{"formula": "tin-doped Hf0.5Zr0.5O2, monoclinic P21/c polymorph, 6.25% cation-site doping", "case": "clamped to the polar phase's (111) plane at -2% biaxial strain, in its own lowest orientation, one quasi-random Hf15Zr15Sn2O64 cell", "xc": "r2SCAN+rVV10", "remark": "the monoclinic phase is strongly distorted", "effective coordination number (ECN) of O": 3.2, "mean O bond length [Å]": 2.116}
{"formula": "H-covered Si(001)-2×1", "case": "reaction GeH3SiH3(g) + H* → GeH3* + SiH4(g) (exchange with a surface group; the molecule's Ge atom gives one of its own H atoms to the leaving group, and takes the surface's) at a surface Ge atom next to Si, 2.36 nm² cell", "xc": "transition-state theory on HSE06-D3(BJ)//r2SCAN+rVV10", "remark": "not checked against measurements", "log10 of the pseudo-first-order rate constant (s⁻¹) for reaction of a free site with the gas at 1 Torr and 400 °C": -5.4, "log10 of the pseudo-first-order rate constant (s⁻¹) for reaction of a free site with the gas at 1 Torr and 600 °C": -3.4, "log10 of the pseudo-first-order rate constant (s⁻¹) for reaction of a free site with the gas at 1 Torr and 800 °C": -2.1, "log10 of the pseudo-first-order rate constant (s⁻¹) for reaction of a free site with the gas at 1 Torr and 1000 °C": -1.2, "decadic logarithm of the unimolecular rate constant (s⁻¹) for reaction of the adsorbed complex at 400 °C": 2.0, "decadic logarithm of the unimolecular rate constant (s⁻¹) for reaction of the adsorbed complex at 600 °C": 4.7}
{"formula": "tetragonal Ru2Al3", "sg": "I4/mmm", "case": "vacancy-mediated Nb diffusion, on Al's site, paired with a vacancy of Al", "xc": "r2SCAN meta-GGA", "remark": "not checked against measurements; a lower, disordered structure isn't counted", "binding energy of the solute–vacancy pair (positive values mean binding) [eV]": 0.08}
{"formula": "complexation reaction [Hf(OH)4(H2O)2] + C7H6O2 ⇌ [Hf(C7H5O2)(OH)3(H2O)2] + H2O in aqueous medium", "case": "ligand, in any protonation state: benzoate", "xc": "r2SCAN-D4/SMD//B3LYP-D4 with 12 explicit outer waters", "remark": "not checked against measurements, and ωB97M-V/SMD's mean absolute error on binding constants is 2.5 log units", "log K at 25 °C": 6.6}
{"formula": "monolayer GaS on a polar monolayer of CuGaP2Se6", "case": "√3×√3 on 1×1 cells, rotated by 30°, the polar layer strained to fit, the polar layer's dipole away from GaS, which lies on its side without the Cu", "xc": "rev-vdW-DF2", "remark": "not checked against measurements", "valence band edge referenced to the upper vacuum level [eV]": -5.674, "conduction band edge with respect to the vacuum level above the slab [eV]": -4.822}
{"formula": "orthorhombic Si2CN4", "sg": "Aea2", "case": "Co interstitial", "xc": "r2SCAN with HSE06 band edges", "remark": "a lower state may be missing", "maximum stable charge state [e]": 2}
{"formula": "single Pt atom inserted into an amorphous SiCN:H network with 39 at.% H", "case": "mean over cells' lowest sites", "xc": "HSE06 on r2SCAN geometries", "remark": "not checked against measurements; the glass is a bond-switching model; charge or spin leaves the guest in some cells; inside a band", "(3+/2+) defect level above the top of the valence band [eV]": -0.89}
{"formula": "monoclinic InGaZnO4", "sg": "P2/m", "case": "vacancy–N complex (V_In–N_O), Ga and Zn ordered in rows, charge +1, C1 symmetry, local vibrational mode: the highest of 3 found about its light atoms", "xc": "r2SCAN meta-GGA", "remark": "its lab check passed, but had no case like this; the defect has a further local mode, which wasn't calculated", "harmonic vibrational wavenumber [cm⁻¹]": 1008, "harmonic wavenumber after ¹⁴N → ¹⁵N isotopic substitution at the defect N atom [cm⁻¹]": 988}
{"formula": "gas-phase reaction Al(OAc)3 → Al(OAc)2 + OAc", "xc": "a collision-limit estimate on CCSD(T)//PBE0-D3(BJ)", "remark": "not checked against measurements; the program warned about an electronic state", "log10 of an upper bound on the high-pressure rate constant in s⁻¹ at 200 °C": -44.0, "log10 of an upper bound on the high-pressure rate constant in s⁻¹ at 300 °C": -32.7, "log10 of an upper bound on the high-pressure rate constant in s⁻¹ at 400 °C": -24.8}
{"formula": "cubic RuAl", "sg": "Pm-3m", "case": "Mn_Al-O_i pair, CsCl type structure, 108-site supercell, 3.38 Å apart, sharing no host neighbours, O beside 2 Al and 2 Ru", "xc": "r2SCAN meta-GGA", "remark": "not checked against measurements; the lone Mn would take another site where the host is poor in Ru", "E_b (positive if bound) [eV]": -0.076}
{"formula": "α-Ge", "case": "S–B complex (S_Ge–B_Ge), in its lowest form at each charge", "xc": "r2SCAN meta-GGA", "relaxation volume ΔV_rel of the +1 charge state, Fermi energy at the valence band edge [Å3]": -13.2, "relaxation volume of the defect with charge +1, electron chemical potential at the CBM [Å3]": -5.8, "strain derivative of the defect formation energy, dE_f/dε, for biaxial tension in the (001) plane, q = +1, E_F at the VBM [meV/%]": 77, "strain sensitivity of the defect formation energy under [110] uniaxial tensile stress, signed minimum over orientations (q = +1, Fermi level at VBM) [meV/%]": 0, "max. dE_f/dε over orientations (uniaxial stress ∥ [110], tensile ε > 0, q = +1, E_F = E_VBM) [meV/%]": 76}
{"formula": "single W adatom on 1.5% biaxially tensile-strained Au(111)", "xc": "r2SCAN+rVV10", "remark": "not checked against measurements; the adatom is metastable, as it's lower once it enters or rearranges the surface; a lower route may have been missed", "energy barrier for the exchange mechanism with a surface atom [eV]": 0.229}
{"formula": "amorphous HfO2 on an amorphous In2O3 substrate", "case": "O atom (bonded to 1 H at 1.02 Å and 3 In at 2.17 to 2.26 Å; bonded to the added H; 3.4 Å into the amorphous In2O3 from the interface) at an O vacancy with added 2 H (charge +4; 5.2 Å into the amorphous In2O3 from the interface) in a stack", "xc": "r2SCAN ΔSCF on HSE06 geometries", "remark": "atoms' shifts narrowly missed their lab check; one small model of the interface; includes a wider rearrangement of the stack; an unsure alignment; the passivant doesn't stay bonded at the defect", "O 1s core-level shift (CLS) referenced to the same atom in the defect-free cell [eV]": 2.08}
{"formula": "MgO", "sg": "Fm-3m", "case": "Sc on Mg's site next to Ti on Mg's site, charge +1, spin 1, about C2v symmetry, nucleus: Sc with 6 O at 2.10 to 2.13 Å, part of the defect, 2.88 Å from the atom with the most spin", "xc": "PBEsol on HSE06 geometries", "remark": "transition-metal guests' couplings missed their lab check", "isotropic component of the ⁴⁵Sc hyperfine interaction [MHz]": -13.7, "axial anisotropic part b of the scandium-45 hyperfine tensor (A∥ = a + 2b) [MHz]": -3.90}
{"formula": "amorphous In-Ga-Zn-O (In:Ga:Zn = 1:4:1)", "case": "Ga atom (bonded to 4 O; 2.63 Å from the defect) at interstitial H (charge -1; as H on metal; nearest metals Ga at 1.7 Å, Zn at 1.9 Å, Ga at 2.5 Å, Ga at 2.6 Å and Ga at 3.2 Å)", "xc": "HSE06 on r2SCAN geometries", "remark": "such values missed their lab check; a learned potential made the glass; usually not the lowest form at this charge", "⁷¹Ga QCC (C_Q) [MHz]": 13.6}
{"formula": "the transition state of the gas-phase reaction MoO2(acac)2 + SiH(NH2)3 → MoH(O)2(acac) + Si(NH2)3(OC(CH3)(CHC(O)(CH3)))", "case": "singlet path; second reactant: a molecular model of a hydride on nitride; surface modeled: silicon nitride; acac: acetylacetonate", "xc": "ωB97X-V", "length of the Mo-O bond being cleaved [Å]": 2.23, "Mo-O Mayer bond order (breaking bond)": 0.30, "length of the Si-H bond being cleaved [Å]": 1.71, "Si-H Mayer bond order (breaking bond)": 0.36, "distance between the Mo and H atoms of the bond being made [Å]": 1.79, "Mo–H Mayer bond order (forming bond)": 0.57}
{"formula": "fluorinated m-HfO2(-111) at a coverage of 18.3 F atoms nm⁻²", "case": "surface F atom (bonded to Hf; 0.5 Å below the adsorbate-free surface's top heavy atom) beside intact adsorbed H2S, coverage 0.76 per nm²", "xc": "r2SCAN ΔSCF on r2SCAN+rVV10 geometries", "remark": "its lab check passed, but had no case like this; the surface is metastable, as it has a lower form; a bond of the surface opens", "F 1s binding energy (referenced to the vacuum level of the adsorbate-free surface, calibrated to one measured line) [eV]": 691.15}
{"formula": "reactant complex of the gas-phase oxidative addition Ru(cod)(CO)2 + CH3CH2I → Ru(C2H5)(cod)I(CO)2", "case": "singlet; cod: 1,5-cyclooctadiene", "xc": "PW6B95-D3(BJ)//ωB97X-D3(BJ)", "remark": "not checked against measurements", "298 K enthalpy referenced to the isolated reactants [kJ/mol]": -61.7}
{"formula": "alpha-quartz SiO2", "case": "K–Ga complex (K_i–Ga_Si), charge +1, spin 1/2, about C1 symmetry, nucleus: Si with 4 O at 1.59 to 1.63 Å, 3.89 Å from the atom with the most spin", "xc": "HSE06 hybrid DFT", "remark": "HSE06, which gave the structure, may spread the hole too far; the isotropic part lacks core polarization", "²⁹Si isotropic hf coupling (A_xx + A_yy + A_zz)/3 [MHz]": 1.76, "b(²⁹Si) (A∥ = a + 2b) [MHz]": -0.49}
{"formula": "monoclinic ZrO2", "sg": "P21/c", "case": "Y–Ta complex (Y_Zr–Ta_Zr), charge +1, spin 1/2, about C1 symmetry, nucleus: Zr with 7 O at 2.03 to 2.34 Å, 2.17 Å from the atom with the most spin", "xc": "r2SCAN on HSE06 geometries", "remark": "the isotropic part lacks core polarization; in a test radical the isotropic part was over 25% off the all-electron value", "anisotropic component (A∥ − A_iso)/2 of the ⁹¹Zr hyperfine tensor [MHz]": 0.53}
{"formula": "the reactant complex of the gas-phase abstraction Ta(CH3)3Cl2 + CH3 → Ta(CH3)3Cl + CH3Cl", "case": "doublet", "xc": "r2SCAN-D4//ωB97X-D3(BJ)", "remark": "not checked against measurements; strong spin-orbit coupling is left out", "298 K enthalpy referenced to the isolated reactants [kJ/mol]": 0.5}
{"formula": "hexagonal WC", "sg": "P-6m2", "case": "Sc dissolved, rich limits set by the pure elements or spontaneous vacancies, ignoring other compounds", "xc": "RPBE on r2SCAN geometries", "remark": "the same calculation in r2SCAN missed its lab check; may not be converged with the cell's size; this route is in doubt", "equilibrium activation energy for diffusion by the W vacancy mechanism, relative to its most stable site (W-rich limit) [eV]": 9.12, "equilibrium activation energy Q for diffusion via W vacancies in the C-rich limit, measured from its lowest-energy site [eV]": 8.71}
{"formula": "rhombohedral Bi2Se3", "case": "Si interstitial", "xc": "HSE06 hybrid DFT", "remark": "a lower state may be missing; spin-orbit coupling matters here, and is left out; this method missed its lab check", "(4+/2+) defect level above the top of the valence band [eV]": 0.67, "(4+/2+) defect level below the bottom of the conduction band [eV]": 0.17}
{"formula": "interstitial H in amorphous SnO2", "case": "156-atom sample no. 6", "xc": "HISS + transition-state theory with r2SCAN prefactors", "remark": "a learned potential made the glass; the activation energy is too high, to judge by measurements on In-Ga-Zn oxides", "Arrhenius activation energy of the defect diffusivity (q = +1, 100–400 °C) [eV]": 1.40, "log10 of the pre-exponential factor of the diffusion coefficient in cm²/s, q = +1, from 100 to 400 °C": -2.5}
{"formula": "an extra Rh atom in organosilicate glass (SiCOH) with CH2 as a quarter of its bridges", "case": "mean over cells' lowest sites", "xc": "HSE06 on r2SCAN geometries", "remark": "not checked against measurements; the glass is a bond-switching model", "(2+/+) defect level above the top of the valence band [eV]": 0.50, "(+/0) defect level above the top of the valence band [eV]": 2.62, "(0/-) defect level above the top of the valence band [eV]": 4.16}
{"formula": "C vacancy (V_C) near the Al2O3/4H-SiC(0001) interface", "case": "1.4 Å into the 4H-SiC from interface 1, the Si face, (0001), of 4H-SiC against Al2O3, at a site bonded to 4 Si", "xc": "HISS", "remark": "one site in one model; the same calculation in HSE06 missed its lab check", "effective correlation energy U (negative for negative-U behavior), charge state -1 [eV]": -0.49}
{"formula": "substrate-free film of 7 cation layers cut parallel to (0001) from a wurtzite-type ZnO crystal (P63mc)", "case": "2×2 cell, with 2 × (OH⁻ added on the positive face and H⁺ added on the negative face) per 36 Å² cell", "xc": "r2SCAN+rVV10", "remark": "not checked against measurements", "effective coordination number in cation layer 7, counted from the positively polarized surface": 3.8}
{"formula": "gas-phase protolysis Co(acac)2 + HN(CH3)2 → Co(N(CH3)2)(acac) + Hacac", "case": "Hacac: acetylacetone (enol), acac: acetylacetonate", "xc": "r2SCAN-D4//ωB97X-D3(BJ)", "remark": "the same calculation in ωB97M-V missed its lab check on transition metals' reaction enthalpies", "heat of reaction ΔH at 298 K [kJ/mol]": 137.4}
{"formula": "thermal ALD of Ir on Ir(111) using IrCl(CO)3 and (CH3)3CNH2", "case": "doses: 10 Pa for 2 s then 100 Pa for 10 s, with 5 s purges", "xc": "a mean-field microkinetic model on RPBE//rev-vdW-DF2 (worse than guessing on published processes)", "remark": "this model missed its lab check; the model has no sink for the precursor's carbon, so any that stays limits growth; unlimited, CVD-like growth from an endless supply of gas, with solid C favoured; not yet steady", "net Ir loading per cycle at T = 400 °C [atoms/nm²]": 510}
{"formula": "amorphous In-Ga-Zn-O (In:Ga:Zn = 5:1:3)", "case": "nearest metal to an H on metal at an O vacancy holding one H (charge -1; with two electrons trapped on metals)", "xc": "HSE06 ΔSCF on r2SCAN geometries", "remark": "not checked against measurements; a learned potential made the glass; without the cell's charged background, about 0.2 eV higher per unit of positive charge; most sites may ionize in a larger cell; most sites are probably less stable than at charge +1", "mean In 3d core-level binding-energy shift over 5 In sites (relative to the In mean in the defect-free film) [eV]": -0.18, "In 3d binding energy minus its mean value in the defect-free film (minimum over 5 In sites) [eV]": -0.48, "In 3d chemical shift with respect to the average In 3d binding energy in the defect-free film, highest of 5 sites where that atom is indium [eV]": 0.07, "mean Zn 2p core-level binding-energy shift over 10 Zn sites (relative to the Zn mean in the defect-free film) [eV]": -0.15, "Zn 2p binding energy minus its mean value in the defect-free film (minimum over 10 Zn sites) [eV]": -0.65, "Zn 2p chemical shift with respect to the average Zn 2p binding energy in the defect-free film, highest of 10 sites where that atom is zinc [eV]": 0.72}
{"formula": "amorphous Ga-Zn oxide (Ga:Zn = 1:2)", "case": "O atom (of a hydroxyl; neighbours Zn at 1.99 Å (which has 4 O), Zn at 2.01 Å (4 O), Zn at 2.03 Å (5 O); H at 0.985 Å; 0.99 Å from the defect) at interstitial H (charge +1; as a hydroxyl; nearest metals Zn at 2.4 Å, Zn at 2.4 Å, Zn at 2.4 Å, Ga at 2.6 Å and Zn at 2.8 Å)", "xc": "r2SCAN meta-GGA", "remark": "not checked against measurements; a learned potential made the glass; includes a lasting rearrangement of the glass; without the cell's charged background, about 0.2 eV higher per unit of positive charge; with the core hole its sign may differ", "O 1s binding energy shift in the initial-state approximation, relative to the O mean in the pristine film [eV]": 0.13, "O 1s binding energy shift without final-state effects, relative to the same atom in the absence of the defect [eV]": 0.48}
{"formula": "pre-reaction complex of the gas-phase protolysis Ta(CH3O)(CH3)2Cl2 + CH3OH → Ta(CH3O)2(CH3)Cl2 + CH4", "case": "singlet", "xc": "ωB97M-V//ωB97X-D3(BJ)", "remark": "not checked against measurements", "298 K enthalpy referenced to the isolated reactants [kJ/mol]": -42.8}